Calculations on an In atom (bonded to 5 O; 3.09 Å from the defect) at interstitial H (charge -1; as a hydroxyl; nearest metals Zn at 2.3 Å, In at 2.6 Å, In at 2.8 Å, Zn at 2.9 Å and In at 2.9 Å) in amorphous oxide with a metal composition of In:Ga:Zn = 5:1:6 with DFT (r2SCAN) (remark: not checked against measurements; a learned potential made the glass; it may ionize in a larger cell; metals trap two of the electrons, and in HSE06 such forms are almost never as stable as charge +1; without the cell's charged background, about 0.2 eV higher per unit of positive charge; with the core hole its sign may differ) yield an initial-state In 1s binding-energy shift (relative to its element's mean in the defect-free film) of 0.03 eV and an initial-state In 1s binding-energy shift (relative to the same atom without the defect) of 0.14 eV.
With DFT (r2SCAN), we obtain for an In atom (bonded to 5 O; 2.68 Å from the defect) at an O vacancy holding two H (charge +2; as one H on metal and a hydroxyl; the missing O was bonded to 3 In; nearest metals In at 2.0 Å, In at 2.1 Å, In at 2.3 Å, Zn at 3.1 Å and In at 3.2 Å) in InGaZnO₄ with an amorphous structure (remark: not checked against measurements; a learned potential made the glass; without the cell's charged background, about 0.2 eV higher per unit of positive charge; with the core hole its sign may differ) an initial-state In 1s binding-energy shift (relative to its element's mean in the defect-free film) of 0.07 eV and an initial-state In 1s binding-energy shift (relative to the same atom without the defect) of 0.24 eV.
Calculations on an In atom (bonded to 5 O; 3.50 Å from the defect) at interstitial H (charge -1; as a hydroxyl; nearest metals Ga at 2.5 Å, In at 2.6 Å, Ga at 2.8 Å, In at 3.2 Å and In at 3.3 Å) in amorphous In-Ga oxide (In:Ga = 1:1) with DFT (r2SCAN) (remark: not checked against measurements; a learned potential made the glass; metals trap two of the electrons, and in HSE06 such forms are almost never as stable as charge +1; without the cell's charged background, about 0.2 eV higher per unit of positive charge; with the core hole its sign may differ) yield an initial-state In 1s binding-energy shift (relative to its element's mean in the defect-free film) of -0.26 eV and an initial-state In 1s binding-energy shift (relative to the same atom without the defect) of -0.04 eV.
With DFT (r2SCAN), we obtain for an In atom (bonded to 5 O; to 6 O without the defect; 2.47 Å from the defect) at interstitial H (charge +1; as a hydroxyl; nearest metals In at 2.5 Å, In at 2.6 Å, Zn at 2.7 Å, In at 2.8 Å and Zn at 2.8 Å) in amorphous oxide with a metal composition of In:Ga:Zn = 1:1:2 (remark: not checked against measurements; a learned potential made the glass; without the cell's charged background, about 0.2 eV higher per unit of positive charge; with the core hole its sign may differ) an initial-state In 1s binding-energy shift (relative to its element's mean in the defect-free film) of 0.03 eV and an initial-state In 1s binding-energy shift (relative to the same atom without the defect) of 0.13 eV.
Calculations on an In atom (bonded to 5 O; 3.75 Å from the defect) at interstitial H (charge -1; as H on metal; nearest metals Zn at 1.7 Å, In at 1.8 Å, Zn at 3.0 Å, In at 3.2 Å and In at 3.3 Å) in indium zinc oxide (amorphous, 2 In per 1 Zn) with DFT (r2SCAN) (remark: not checked against measurements; a learned potential made the glass; usually not the lowest form at this charge; without the cell's charged background, about 0.2 eV higher per unit of positive charge; with the core hole its sign may differ) yield an initial-state In 1s binding-energy shift (relative to its element's mean in the defect-free film) of -0.10 eV and an initial-state In 1s binding-energy shift (relative to the same atom without the defect) of 0.02 eV.
Calculations on an In atom (bonded to 5 O; 3.32 Å from the defect) at an O vacancy holding two H (charge 0; as two H on metals; the missing O was bonded to 2 In and 1 Ga; nearest metals In at 1.8 Å, Ga at 2.1 Å, In at 2.4 Å, Ga at 3.1 Å and Zn at 3.4 Å) in amorphous oxide with a metal composition of In:Ga:Zn = 3:1:2 with DFT (r2SCAN) (remark: not checked against measurements; a learned potential made the glass; includes a lasting rearrangement of the glass; with the core hole its sign may differ) yield an initial-state In 1s binding-energy shift (relative to its element's mean in the defect-free film) of 0.28 eV and an initial-state In 1s binding-energy shift (relative to the same atom without the defect) of -0.18 eV.
Calculations on an In atom (bonded to 4 O; 3.83 Å from the defect) at interstitial H (charge +1; as a hydroxyl; nearest metals Zn at 2.2 Å, In at 2.6 Å, In at 2.7 Å, In at 2.8 Å and In at 2.9 Å) in amorphous In-Ga-Zn oxide (In:Ga:Zn = 10:1:1) with DFT (r2SCAN) (remark: not checked against measurements; a learned potential made the glass; without the cell's charged background, about 0.2 eV higher per unit of positive charge; with the core hole its sign may differ) yield an initial-state In 1s binding-energy shift (relative to its element's mean in the defect-free film) of 0.15 eV and an initial-state In 1s binding-energy shift (relative to the same atom without the defect) of 0.10 eV.
Calculations on an In atom (bonded to 5 O; to 6 O without the defect; 3.61 Å from the defect) at an O vacancy (charge +2; the missing O was bonded to 2 In and 2 Zn; nearest metals Zn at 1.8 Å, In at 2.3 Å, Zn at 2.9 Å, In at 2.9 Å and Zn at 3.2 Å) in amorphous oxide with a metal composition of In:Ga:Zn = 2:1:2 with DFT (r2SCAN) (remark: not checked against measurements; a learned potential made the glass; without the cell's charged background, about 0.2 eV higher per unit of positive charge; with the core hole its sign may differ) yield an initial-state In 1s binding-energy shift (relative to its element's mean in the defect-free film) of 0.29 eV and an initial-state In 1s binding-energy shift (relative to the same atom without the defect) of 0.24 eV.
With DFT (r2SCAN), we obtain for an In atom (bonded to 5 O; 3.31 Å from the defect) at interstitial H (charge -1; as H on metal; nearest metals Zn at 1.6 Å, In at 2.1 Å, Ga at 2.7 Å, In at 2.8 Å and In at 3.3 Å) in amorphous oxide with a metal composition of In:Ga:Zn = 2:2:1 (remark: not checked against measurements; a learned potential made the glass; usually not the lowest form at this charge; includes a lasting rearrangement of the glass; without the cell's charged background, about 0.2 eV higher per unit of positive charge; with the core hole its sign may differ) an initial-state In 1s binding-energy shift (relative to its element's mean in the defect-free film) of -0.05 eV and an initial-state In 1s binding-energy shift (relative to the same atom without the defect) of 0.01 eV.
Calculations on an In atom (bonded to 7 O; 3.72 Å from the defect) at an O vacancy (charge 0; the missing O was bonded to 3 In; nearest metals In at 1.8 Å, In at 1.8 Å, In at 2.5 Å, In at 3.4 Å and In at 3.7 Å) in In₂O₃ with an amorphous structure with DFT (r2SCAN) (remark: not checked against measurements; a learned potential made the glass; with the core hole its sign may differ) yield an initial-state In 1s binding-energy shift (relative to its element's mean in the defect-free film) of 0.27 eV and an initial-state In 1s binding-energy shift (relative to the same atom without the defect) of 0.08 eV.
Calculations on an In atom (bonded to 5 O; 3.05 Å from the defect) at interstitial H (charge -1; as a hydroxyl; nearest metals In at 2.6 Å, In at 2.6 Å, Zn at 2.7 Å, In at 2.7 Å and Zn at 2.7 Å) in indium zinc oxide (amorphous, 1 In per 1 Zn) with DFT (r2SCAN) (remark: not checked against measurements; a learned potential made the glass; the structure isn't a minimum in HSE06; it may ionize in a larger cell; metals trap two of the electrons, and in HSE06 such forms are almost never as stable as charge +1; includes a lasting rearrangement of the glass; without the cell's charged background, about 0.2 eV higher per unit of positive charge; with the core hole its sign may differ) yield an initial-state In 1s binding-energy shift (relative to its element's mean in the defect-free film) of 0.41 eV and an initial-state In 1s binding-energy shift (relative to the same atom without the defect) of -0.16 eV.
Calculations on an In atom (bonded to 6 O; 2.56 Å from the defect) at interstitial H (charge +1; as a hydroxyl; nearest metals In at 2.3 Å, In at 2.6 Å, Zn at 2.6 Å, In at 2.6 Å and In at 2.8 Å) in amorphous oxide with a metal composition of In:Ga:Zn = 4:1:1 with DFT (r2SCAN) (remark: not checked against measurements; a learned potential made the glass; without the cell's charged background, about 0.2 eV higher per unit of positive charge; with the core hole its sign may differ) yield an initial-state In 1s binding-energy shift (relative to its element's mean in the defect-free film) of -0.14 eV and an initial-state In 1s binding-energy shift (relative to the same atom without the defect) of 0.26 eV.
Calculations on an In atom (bonded to 5 O and 1 H; to 6 O without the defect; 2.07 Å from the defect) at an O vacancy holding one H (charge +1; as H on metal; the missing O was bonded to 2 In and 1 Ga; nearest metals In at 2.1 Å, In at 2.1 Å, Ga at 2.8 Å, Zn at 3.7 Å and Ga at 3.9 Å) in amorphous In-Ga-Zn oxide (In:Ga:Zn = 2:1:1) with DFT (r2SCAN) (remark: not checked against measurements; a learned potential made the glass; includes a lasting rearrangement of the glass; without the cell's charged background, about 0.2 eV higher per unit of positive charge; with the core hole its sign may differ) yield an initial-state In 1s binding-energy shift (relative to its element's mean in the defect-free film) of 0.53 eV and an initial-state In 1s binding-energy shift (relative to the same atom without the defect) of 0.43 eV.
With DFT (r2SCAN), we obtain for an In atom (bonded to 5 O; to 6 O without the defect; 3.92 Å from the defect) at interstitial H (charge -1; as a hydroxyl; nearest metals Zn at 2.4 Å, In at 2.5 Å, In at 2.6 Å, In at 2.9 Å and In at 3.1 Å) in amorphous In-Ga-Zn oxide (In:Ga:Zn = 5:1:3) (remark: not checked against measurements; a learned potential made the glass; it may ionize in a larger cell; metals trap two of the electrons, and in HSE06 such forms are almost never as stable as charge +1; includes a lasting rearrangement of the glass; without the cell's charged background, about 0.2 eV higher per unit of positive charge; with the core hole its sign may differ) an initial-state In 1s binding-energy shift (relative to its element's mean in the defect-free film) of 0.25 eV and an initial-state In 1s binding-energy shift (relative to the same atom without the defect) of -0.07 eV.
Calculations on an In atom (with a share of the trapped electrons; neighbours O at 2.16, 2.21 and 2.46 Å; nearest metal Ga at 3.00 Å; 1.43 Å from the defect) at an O vacancy (charge 0; the missing O was bonded to 3 In and 1 Ga; nearest metals In at 1.4 Å, Ga at 2.1 Å, In at 2.3 Å, In at 2.6 Å and Zn at 3.3 Å) in amorphous oxide with a metal composition of In:Ga:Zn = 3:2:1 with DFT (r2SCAN) (remark: not checked against measurements; a learned potential made the glass; it may ionize in a larger cell; with the core hole its sign may differ) yield an initial-state In 1s binding-energy shift (relative to its element's mean in the defect-free film) of 0.46 eV and an initial-state In 1s binding-energy shift (relative to the same atom without the defect) of 0.56 eV.
Calculations on an In atom (bonded to 6 O; 3.72 Å from the defect) at interstitial H (charge -1; as a hydroxyl; nearest metals In at 2.6 Å, In at 2.8 Å, Ga at 2.9 Å, Ga at 3.0 Å and Ga at 3.4 Å) in indium gallium oxide (amorphous, 1 In per 2 Ga) with DFT (r2SCAN) (remark: not checked against measurements; a learned potential made the glass; metals trap two of the electrons, and in HSE06 such forms are almost never as stable as charge +1; without the cell's charged background, about 0.2 eV higher per unit of positive charge; with the core hole its sign may differ) yield an initial-state In 1s binding-energy shift (relative to its element's mean in the defect-free film) of -0.02 eV and an initial-state In 1s binding-energy shift (relative to the same atom without the defect) of -0.33 eV.
With DFT (r2SCAN), we obtain for an In atom (bonded to 5 O; 3.65 Å from the defect) at interstitial H (charge -1; as H on metal; nearest metals Zn at 1.6 Å, Ga at 1.9 Å, Zn at 2.3 Å, Ga at 2.8 Å and Ga at 3.0 Å) in amorphous oxide with a metal composition of In:Ga:Zn = 2:3:1 (remark: not checked against measurements; a learned potential made the glass; usually not the lowest form at this charge; without the cell's charged background, about 0.2 eV higher per unit of positive charge; with the core hole its sign may differ) an initial-state In 1s binding-energy shift (relative to its element's mean in the defect-free film) of 0.07 eV and an initial-state In 1s binding-energy shift (relative to the same atom without the defect) of -0.13 eV.
With DFT (r2SCAN), we obtain for an In atom (bonded to 6 O; 3.68 Å from the defect) at an O vacancy (charge 0; the missing O was bonded to 3 Ga; nearest metals Ga at 1.6 Å, Ga at 1.8 Å, Ga at 2.4 Å, Zn at 2.7 Å and Ga at 3.5 Å) in amorphous oxide with a metal composition of In:Ga:Zn = 1:2:1 (remark: not checked against measurements; a learned potential made the glass; with the core hole its sign may differ) an initial-state In 1s binding-energy shift (relative to its element's mean in the defect-free film) of 0.14 eV and an initial-state In 1s binding-energy shift (relative to the same atom without the defect) of 0.03 eV.
With DFT (r2SCAN), we obtain for an In atom (bonded to 5 O and 1 H; to 6 O without the defect; 1.92 Å from the defect) at an O vacancy holding one H (charge +1; as H on metal; the missing O was bonded to 2 In and 1 Ga; nearest metals Ga at 1.6 Å, In at 2.1 Å, In at 2.9 Å, In at 3.1 Å and Ga at 3.2 Å) in amorphous oxide with a metal composition of In:Ga:Zn = 4:2:3 (remark: not checked against measurements; a learned potential made the glass; without the cell's charged background, about 0.2 eV higher per unit of positive charge; with the core hole its sign may differ) an initial-state In 1s binding-energy shift (relative to its element's mean in the defect-free film) of 0.49 eV and an initial-state In 1s binding-energy shift (relative to the same atom without the defect) of 0.43 eV.
With DFT (r2SCAN), we obtain for an In atom (bonded to 5 O; 3.67 Å from the defect) at interstitial H (charge -1; as H on metal; nearest metals In at 1.9 Å, In at 2.0 Å, In at 2.2 Å, In at 3.2 Å and Zn at 3.3 Å) in indium zinc oxide (amorphous, 5 In per 1 Zn) (remark: not checked against measurements; a learned potential made the glass; usually not the lowest form at this charge; without the cell's charged background, about 0.2 eV higher per unit of positive charge; with the core hole its sign may differ) an initial-state In 1s binding-energy shift (relative to its element's mean in the defect-free film) of -0.04 eV and an initial-state In 1s binding-energy shift (relative to the same atom without the defect) of -0.41 eV.
Calculations on an In atom (bonded to 6 O; 3.98 Å from the defect) at an O vacancy holding one H (charge +1; as H on metal; the missing O was bonded to 2 In and 2 Ga; nearest metals Ga at 2.0 Å, In at 2.1 Å, Ga at 2.3 Å, In at 2.7 Å and Ga at 3.3 Å) in amorphous In-Ga oxide (In:Ga = 3:1) with DFT (r2SCAN) (remark: not checked against measurements; a learned potential made the glass; without the cell's charged background, about 0.2 eV higher per unit of positive charge; with the core hole its sign may differ) yield an initial-state In 1s binding-energy shift (relative to its element's mean in the defect-free film) of -0.29 eV and an initial-state In 1s binding-energy shift (relative to the same atom without the defect) of 0.01 eV.